Calculated properties

crystal & symmetry & functional & ΔHf [eV atom⁻¹] \\
\hline
AuSi6F5 & Cmcm & PET-MAD-S 1.6+D3(BJ) (machine-learned potential) & -1.1 \\